First-principles data

formula & space group & functional & result \\
\hline
Sc5Mg2Ni2Cu & P4/mbm & r2SCAN meta-GGA & resistivity × MFP, worst axis 27.1 ×10⁻¹⁶ Ω m² \\
Ti-Rh-Ga compound Ti2RhGa2 & P4/mbm, no. 127 & r2SCAN meta-GGA & resistivity × MFP, worst axis 22.1 ×10⁻¹⁶ Ω m² \\
Sc-Co-Zn compound Sc2Co2Zn & C2/c, no. 15 & r2SCAN meta-GGA & resistivity × MFP, worst axis 37.7 ×10⁻¹⁶ Ω m² \\
W-Rh-Pt compound WRh2Pt & Amm2, no. 38 & r2SCAN meta-GGA & resistivity × MFP, worst axis 24.8 ×10⁻¹⁶ Ω m² \\
Zr5Ni4Al & P4/m & r2SCAN meta-GGA & resistivity × MFP, worst axis 27.0 ×10⁻¹⁶ Ω m² \\
Sr2Au5Ge3 & Ibam & r2SCAN meta-GGA & resistivity × MFP, worst axis 32.9 ×10⁻¹⁶ Ω m² \\
calcium iridium silicide (CaIr2Si2) & I4/mmm, no. 139 & r2SCAN meta-GGA & resistivity × MFP, worst axis 19.8 ×10⁻¹⁶ Ω m² \\
Ti-V-Mn compound Ti2V3Mn & R-3m, no. 166 & r2SCAN meta-GGA & resistivity × MFP, worst axis 12.0 ×10⁻¹⁶ Ω m² \\
iridium titanium silicide (Ir2TiSi) & Cmcm, no. 63 & r2SCAN meta-GGA & resistivity × MFP, worst axis 95.2 ×10⁻¹⁶ Ω m² \\
Mn-Fe-Ir compound MnFeIr2 & P4/mmm, no. 123 & r2SCAN meta-GGA & resistivity × MFP, worst axis 17.3 ×10⁻¹⁶ Ω m²; spin polarisation of the current -44 % \\
lanthanum manganese platinum silicide (La2MnPt3Si4) & P-4m2, no. 115 & r2SCAN meta-GGA & resistivity × MFP, worst axis 49.4 ×10⁻¹⁶ Ω m² \\
Sc-Cu-In compound Sc4Cu2In5 & P2/m, no. 10 & r2SCAN meta-GGA & resistivity × MFP, worst axis 31.7 ×10⁻¹⁶ Ω m² \\